Simulation summary

Crystal	System	Method	Remark	Result
a-SiO$_2$ between two TaN(001) contacts (4.0 extra O/nm²)	O atom (bonded to 2 Si at 1.64 to 1.66 Å with an angle of 134°; 5.3 Å into the amorphous SiO2 from the electrode's outer plane) in a stack	PBEsol ΔSCF on r2SCAN geometries	atoms' shifts narrowly missed their lab check; one small model of the interface; the shift's zero is unsure by a few tenths of an eV	O 1s core-level shift with respect to the mean binding energy in a-SiO$_2$ 3–5.5 Å from the metal -0.07 eV; initial-state O 1s core-level BE shift (zero at the mean line 3–5.5 Å from the metal in amorphous SiO$_2$) 0.07 eV; core-hole screening contribution to the O 1s shift with respect to the average line in the amorphous SiO$_2$ between 3 and 5.5 Å from the metal -0.14 eV
Se on S's site in free-standing monolayer 1T-SnS2	-	DFT-HSE06	the defect holds the carrier little better than the perfect sheet does; one charge is never the lowest in HSE06 (negative U); such values missed their lab check	trap level E$_t$ − E$_v$ (0/+1) -0.12 eV; trap depth E$_c$ − E$_t$ (0/+1) 2.64 eV; absolute (+1/0) transition level (vacuum level = 0) -7.56 eV
vacancy-compensated Al-doped Pca2₁ HfO$_2$, Al on 12.5% of cation sites and vacancies on 3.12% of O sites	film orientation (001), biaxial strain -2%, alloy model: one Hf$_{28}$Al$_4$O$_{62}$ SQS, domain state: single, tensor axes: 1 = long axis, 3 = P direction from the fluorite reference	DFT-PBEsol	not checked against measurements; a more distorted form of the stress-free polar phase is lower	piezoelectric constant e$_{33}$ -1.71 C/m2; piezoelectric constant e$_{31}$ -1.37 C/m2; piezoelectric constant e$_{32}$ -1.65 C/m2; piezoelectric constant e$_{15}$ -0.07 C/m2; piezoelectric constant e$_{24}$ 0.55 C/m2
Si dangling bond (backed by two Si and one O) near the interface of SiO2 on Si(001) (model 3)	0.7 Å into the Si from interface 2, total charge 0, reaction: Si• + H2O → Si-OH + H	DFT-r2SCAN	one path at one site in one model; the released atom ends up bonded, not free; an end point may not be fully relaxed; only H's modes are counted, with one too many at the saddle; not checked against measurements	ΔZPE of the forward barrier for H -0.012 eV; zero-point energy of the transition state minus that of the reactant state, with deuterium -0.008 eV; zero-point correction to the reverse barrier with hydrogen 0.115 eV; change in reverse barrier height due to zero-point energy, D case 0.082 eV; ZPE correction to the reaction energy (H) -0.127 eV; ΔZPE of reaction for D -0.090 eV
gas-phase DEA channel Mo(NH$_2$)$_2$ + e⁻ → Mo(NH$_2$) + NH$_2$⁻	-	PBE0-D3(BJ)//ωB97X-D3(BJ)	not checked against measurements; a structure keeps a stray imaginary mode	0 K thermochemical threshold energy 2.99 eV
gas-phase reaction SiCl3(CH2CH2CH3) + SiH3OH → SiCl2(OSiH3)(CH2CH2CH3) + HCl	second reactant: a molecular model of a lone silanol, in its smallest model; surface modeled: silica	transition-state theory with Eckart tunneling on PBE0-D3(BJ)//ωB97X-D3(BJ)	not checked against measurements; part of the path wasn't followed, so the barrier may be higher	log10 k$_{HPL}$ at 100 °C (k in cm³/molecule/s) -23.9; log10 k$_{HPL}$ at 200 °C (k in cm³/molecule/s) -22.1; log10 k$_{HPL}$ at 300 °C (k in cm³/molecule/s) -20.9; log10 k$_{HPL}$ at 400 °C (k in cm³/molecule/s) -20.1
O vacancy with added 2 H near the interface of amorphous SiO$_2$ on amorphous InGaZnO$_4$ (model 2)	0.4 Å deep in a-SiO$_2$, measured from interface 1	TASK	one site in one model; includes a wider rearrangement of the stack; the same calculation in HSE06 missed its lab check	+2/0 CTL referenced to the VBM of amorphous InGaZnO$_4$ 1.91 eV
one P atom on free-standing monolayer h-BN with a divacancy	-	HSE06-D3(BJ) on r2SCAN+rVV10 geometries	barely checked against measurements	adsorption energy at the most favorable site (isolated-atom reference, positive if exothermic) 7.66 eV; energy relative to an adatom on the pristine sheet (at its deepest site) -7.49 eV
cleavage of the Ga–Sb bond by HCl in water for the Ga(OH)$_2$(H$_2$O)-SbH$_2$ cluster model of GaSb	extra explicit H2O: 3, etchant: 1 mol/L, preassociated, pathway: metal binds incoming ligand first	PBE0-D3(BJ)/SMD//B3LYP-D4	this method missed its lab check; the metal has fewer neighbors than in many solids, so may react far more easily than its film; the metal may hold too few waters; ωB97M-V's barriers on metals are below measured ones	Δ‡G at 25 °C (greatest increase from the reactants or any preceding local minimum) 92.9 kJ/mol; log10 of the pseudo-first-order Eyring rate constant per bond in s⁻¹ at 25 °C and 1 mol/L preassociated etchant -3.5
the reaction CoO(iPr-amd)* → Co(iPr-amd)* + O* on Co(0001)	iPr-amd: N,N'-diisopropylacetamidinate	optB88-vdW//rev-vdW-DF2	the same calculation in rev-vdW-DF2 missed its lab check; the saddle has no imaginary mode on a rigid slab; the barrier may be far too high, as the path may not begin at the reactant's lowest pose	forward activation barrier from the adsorbed reactant 0.95 eV
dissociation of adsorbed Al(CH$_3$)$_2$ClF to adsorbed Al(CH$_3$)ClF and CH$_3$ on RuAl(100)	-	non-spin-polarized r2SCAN+rVV10//rev-vdW-DF2	the same calculation in rev-vdW-DF2 missed its lab check; these minima needn't be the lowest	ΔE‡_fwd relative to the local minimum adjoining the TS on the reactant side 0.617 eV; reverse barrier from the local minimum just after the transition state 0.604 eV
amorphous In-Ga-O with In:Ga = 3:1	O atom (bonded to 2 In and 2 Ga; 3.39 Å from the defect) at interstitial H (charge +1; as a hydroxyl; nearest metals Ga at 2.4 Å, In at 2.5 Å, Ga at 2.5 Å, In at 2.5 Å and In at 2.6 Å)	DFT-r2SCAN	such values missed their lab check; a learned potential made the glass; the structure isn't a minimum in HSE06	¹⁷O C_Q 3.08 MHz; quadrupolar asymmetry 0.53
amorphous InGaZnO4 with 6.9 OH per nm²	N atom (bonded to 2 C and Si, and to Zn of the surface) of intact adsorbed SiMe2(NMe2)2, coverage 0.86 per nm²	HSE06 ΔSCF on r2SCAN+rVV10 geometries	not checked against measurements; one small patch, and a learned potential made the glass; the surface is metastable, as it has a lower form; a bond of the surface opens	change in N 1s binding energy from that of N bonded to one Si and 2 C in bis(dimethylamino)dimethylsilane vapour 0.42 eV
single H$_2$O molecule on freestanding graphene with a pore formed by removing one six-carbon ring and capping each of the 6 edge atoms with one H	transition-state structure for through-plane transport	r2SCAN+rVV10	-	longest O-H bond length in the molecule 0.966 Å; pore expansion ⟨Δr$_∥$⟩ (mean in-plane displacement of the nearest atoms, positive away from the guest) 0.06 angstrom; largest shift in position of a sheet atom 0.90 angstrom; energy cost of deforming the sheet 0.41 eV; total magnetic moment 0.00 μ_B
m-hafnium dioxide	Si$_\text{Hf}$–V$_\text{Hf}$ pair, charge -4, C1 symmetry, local vibrational mode: the 3rd highest of 3, mainly a stretch of O-Si	HSE06 at r2SCAN's lattice	its lab check passed, but had no case like this; may lie within the host's longitudinal optical band	harmonic wavenumber 871 cm-1
aqueous cleavage of the Ge-F bond of [GeF5-F]²⁻ by acid hydrolysis with H3O⁺	3 further explicit waters, etchant at 1 mol/L, an alternative to the lowest path found, dissociative path	ωB97M-V/SMD//B3LYP-D4	this method missed its lab check; the vibrations don't confirm a saddle	Δ‡G at 25 °C (greatest increase from the reactants or any preceding local minimum) 76.9 kJ/mol
amorphous Al2O3 with 7.2 OH per nm²	etch step *Al + *OH + HF(g) + HF(g) → *Al-F + HF(g) + H2O(g) (HF turning OH into H2O, with a second HF as the proton's relay), 1.11 nm² cell	r2SCAN+rVV10	not checked against measurements; one patch of a glass that a learned potential made; the surface is metastable, as it has a lower form	overall reaction energy, separated reactants to separated products -0.66 eV; reaction energy ΔE = E(separated products) − E(separated reactants), best site found -0.73 eV; energy of reaction from the isolated reactants to the adsorbed products, without desorption -1.79 eV; desorption energy of the two gaseous products together 1.13 eV
the reaction PH3* → PH2* + H* on Mo(110)	-	RPBE//rev-vdW-DF2	no saddle, as the path falls straight to the products; a reactant or product has no intact minimum; further bonds break past the saddle	peak energy of the proposed reaction pathway with respect to the gaseous reactant -1.11 eV
molecular O$_2$ trapped interstitially in an amorphous In/Ga/Zn oxide, In:Ga:Zn = 3:2:1	void-adjacent site where it sits as triplet O$_2$ in charge state 0, neither O bonded to a metal, E$_F$ at the CBM, relative to O$_2$ gas	DFT-r2SCAN	a learned potential made the glass; not checked against measurements, and a related check on crystals missed; without dispersion; one site in one model; includes a lasting rearrangement of the glass	E^f (q = -2) 0.17 eV
V_O–H complex near the a-Al$_2$O$_3$/bixbyite In$_2$O$_3$(001) interface	depth into In$_2$O$_3$ (bixbyite) from interface 1: 4.7 Å	DFT-HSE06	one site in one model; one charge is only metastable; the passivant doesn't stay bonded at the defect; its depth differs with its charge; this method missed its lab check	charge-transition level (+3/+2) above the valence band edge of bixbyite In$_2$O$_3$ 2.83 eV
the reaction acac* + NH3* → Hacac* + NH2* on Rh(111)	Hacac: acetylacetone (enol), acac: acetylacetonate	harmonic transition-state theory on RPBE//rev-vdW-DF2	-	log₁₀(k$_1$/s⁻¹), forward step, per site with θ = 1 for each adsorbed reactant, T = 200 °C 2.2; log₁₀(k$_1$/s⁻¹), forward step, per site with θ = 1 for each adsorbed reactant, T = 300 °C 3.9; log₁₀(k$_1$/s⁻¹), forward step, per site with θ = 1 for each adsorbed reactant, T = 400 °C 5.1; log₁₀(k_−1/s⁻¹), reverse step, per site with θ = 1 for each reacting adsorbate, T = 300 °C 8.3
single O atom inserted into amorphous Mo$_2$C	averaged over cells	DFT-r2SCAN	not checked against measurements; a learned potential made the glass	zero-point correction to the solution energy at the most stable site (from triplet O2 gas) 0.04 eV; zero-point correction to the activation energy of permeation (from triplet O2 gas) 0.02 eV; zero-point correction to the activation energy of diffusion -0.02 eV
near-interface oxygen vacancy in a-Al$_2$O$_3$/a-In$_3$GaZn$_2$O$_8$	a-In$_3$GaZn$_2$O$_8$ side, 5.2 Å from interface 2, local coordination 2 In + 2 Zn	DFT-HSE06	one site in one model	net spin magnetic moment in charge state +2 0.00 μ_B; d$_{min}$(Zn–Zn) across the vacancy, q = +2 2.82 angstrom
aqueous [Ga(C4H4O4)(H2O)5]⁺	octahedral, singlet, ligand bound by 1 carboxyl O; ligand, in any protonation state: succinate	ωB97M-V/SMD//B3LYP-D4 with 12 explicit outer waters	-	intrinsic atomic orbital charge summed over the explicit outer waters 0.34 e